| formula | symmetry | method | result |
|---|---|---|---|
| Ge3C | P-4m2 | DFT-LDA | electronic density of states near the Fermi level (within about 0.2 eV) 0.092 states/eV per atom |
| Ga5AlPN5 | P3m1 | GGA-PBEsol | Debye temperature from elastic constants 558.0 K |